First-principles data

## reaction Ti(Cp)* → Ti* + (Cp)* on Al-terminated γ-TiAl(110)
harmonic transition-state theory on RPBE//rev-vdW-DF2 results
base-10 logarithm of the forward reaction rate constant in s⁻¹ at 200 °C: -13.4
base-10 logarithm of the forward reaction rate constant in s⁻¹ at 300 °C: -8.8
base-10 logarithm of the forward reaction rate constant in s⁻¹ at 400 °C: -5.6
log10(k_rev/s⁻¹) at 300 °C, per site at unit coverages: 9.6

## dissociation of adsorbed SiI2N(CH3)2 into adsorbed N(CH3)2 and SiI2 on the Si-terminated (112) surface of tetragonal MoSi2
r2SCAN+rVV10//rev-vdW-DF2 results
remark: not checked against measurements; a pose with a barely broken bond is lower
energy change of the surface reaction, each species adsorbed on its own: 0.10 eV

## AlH2(N(CH3)3) adsorbed on Al/Ni-terminated NiAl(110)
rev-vdW-DF2 results
d(Al_ads–Ni_surf), shortest: 2.40 Å
shortest bond from adsorbate Al to surface Al: 2.86 Å
d(H_ads–Ni_surf), shortest: 1.59 Å
d_Al–N of the adsorbed species: 2.10 Å
maximum C–N bond distance in the adsorbate: 1.49 Å
maximum Al–H bond distance in the adsorbate: 1.83 Å

## α-aluminum(III) oxide, Ir_{i}, charge -1, atom: Al with 5 O at 1.75 to 2.25 Å and 1 Ir at 2.20 Å, 2.2 Å from the defect
r2SCAN results
ground-state partial charge on aluminum from Bader analysis: 2.43 e
change in Al Bader charge relative to the perfect crystal: -0.08 e

## bixbyite diindium trioxide [Ia-3], diffusion of indium-site hafnium via indium vacancies, path: the lowest for long-range travel, charge -2
HSE06 results
remark: not checked against measurements
diffusion barrier: 3.04 eV
migration volume (positive if pressure raises the barrier): -0.8 Å3
strain derivative of the migration barrier for biaxial strain in the (001) plane (tensile positive), minimum over orientations: -146 meV/%
strain derivative of the migration barrier for biaxial strain in the (001) plane (tensile positive), maximum over orientations: 121 meV/%
lowest (signed) strain coefficient of the migration energy among orientations, under uniaxial tension along [110]: -77 meV/%
highest change in migration barrier per unit tensile strain over all orientations, uniaxial stress along [110]: 104 meV/%

## initially bare Ir(111), after adsorbing 5.2 Cl per nm², 0.76 nm² cell
rev-vdW-DF2//r2SCAN+rVV10 results
remark: r2SCAN+rVV10 missed its lab check on level shifts
φ: 4.98 eV
Δφ vs. the unmodified surface: -0.78 eV

## Si–C bond cleavage by aqueous OH⁻ in the low-k organosilicate cluster model SiF3-CH3, plus 4 explicit H2O, etchant conc. 1 M, proceeding associatively
B3LYP-D4/C-PCM results
remark: this method missed its lab check
G(top) − G(bottom) at 25 °C for the two points that set the ωB97M-V barrier: 151.7 kJ mol⁻¹

## amorphous In-Zn oxide (In:Zn = 1:5), O atom (bonded to 1 In and 3 Zn; 3.47 Å from the defect) at interstitial H (charge -1; as H on metal; nearest metals Zn at 1.6 Å, Zn at 1.7 Å, Zn at 2.7 Å, Zn at 2.7 Å and Zn at 2.8 Å)
r2SCAN results
remark: not checked against measurements; a learned potential made the glass; usually not the lowest form at this charge; without the cell's charged background, about 0.2 eV higher per unit of positive charge; with the core hole its sign may differ
O 1s BE shift (initial state only) vs. mean O BE of the defect-free film: 0.54 eV
initial-state oxygen 1s core-electron binding energy minus that of the same atom without the defect: -0.01 eV

## polar orthorhombic (Pca21) ZrO2, (111) film at +1% biaxial strain, uniform polarization reversal with the polar and spacer layers swapping roles
PBEsol results
remark: not checked against measurements
ferroelectric switching barrier: 38.0 meV per formula unit
Ps along c (ΔP/2): 51.9 μC cm⁻²

## H-covered Si(001)-2×1, reaction AsH3(g) + H* → AsH2* + H2(g) (exchange with a surface group; the two bonds swap partners) at a surface Ge atom next to Ge, 2.36 nm² cell
r2SCAN+rVV10 results
zero-point vibrational contribution to the activation energy out of the adsorbed precursor state: -0.06 eV
difference in zero-point energy between the transition state and the separated reactants: -0.03 eV
zero-point vibrational energy (ZPVE) correction to the adsorption energy of the reactant before it reacts: 0.03 eV
ZPE correction to the reaction energy, separated reactants → separated products: -0.09 eV

## gas-phase dissociative electron attachment e⁻ + AsHMe2 → AsMe2⁻ + H
r2SCAN-D4//ωB97X-D3(BJ) results
remark: not checked against measurements
0 K thermochemical threshold energy: 2.40 eV

## single Cu adatom on Cu(111) with a 3:1 Cu:Zr mixed surface layer
RPBE results
remark: not checked against measurements; the added element's arrangement is assumed
adatom migration barrier for hopping in the most favorable direction: 0.521 eV
energy barrier for the exchange mechanism with a surface atom: 0.514 eV